## Au9Sn (C2/m), (010) surface, 8.3 Å film
DFT-HSE06 results
work function φ: 4.87 eV

## MgAgSn(110) surface (#216), 13.7 Å film
DFT-HSE06 results
work function φ: 4.24 eV